[PBEsol] triclinic RbLi2BiBrCl5 (#1): bulk modulus = 14 GPa
[PBEsol] trigonal NbTi2RuN4 (#156) (remark: without LO-TO splitting): top optical phonon = 601 cm-1
[PBEsol] hexagonal In2Ni2Te (#187): bulk modulus = 89 GPa
[WC] AgSn2 (Fm-3m): calculated band gap = 0.00 eV
[r2SCAN+rVV10] TaCuAl (P-62m): volume = 14.6 Å³/atom
[GFN1-xTB (tight binding)] trigonal Ga5BN6 (#156): lowest optical phonon at the zone centre (negative if imaginary) = 54.91 cm⁻¹
[LDA] NbCoMo4 (Cmm2): density of states within about 0.2 eV of the Fermi level = 0.783 states/eV per atom
[HSE06] tetragonal Sb4AlNAs4 (#82), ε_[110] = +1%, uniaxial: energy relative to the unstrained cell = 0.306 meV/atom, uniaxial stress, positive in tension = 0.401 GPa